compound	symmetry	system	method	heat of formation [eV atom⁻¹]	measured
ordered In0.5Al0.5Te	I4/mcm, no. 140	-	r2SCAN+rVV10	-0.45	-
Si4SO10	C2, no. 5	-	r2SCAN+rVV10	-2.62	-
TcTiO4	P21212, no. 18	-	r2SCAN+U	-2.51	-
CoBiYS5	P21, no. 4	-	r2SCAN+rVV10	-1.01	-
NbP2Se7	C2/m	no spin	r2SCAN+rVV10	-0.36	-
InAgF4	R-3m, no. 166	-	r²SCAN	-2.24	-
InCu6	Fm-3m, no. 225	-	r²SCAN	0.19	-
ZrV2O6	C2/m	-	r2SCAN+U	-2.88	-
PdFeW2	Cmme, no. 67	-	r²SCAN	0.06	-
Sc2Sr2O5	Ima2, no. 46	-	r²SCAN	-3.47	-
MoS3 (molybdenum trisulfide)	P-3m1, no. 164	-	r2SCAN+rVV10	-0.48	MoS3 (phase not stated): formation enthalpy -257.2 kJ/mol (298 K)
Bi3InTe6	C2/m	-	r2SCAN+rVV10	-0.28	-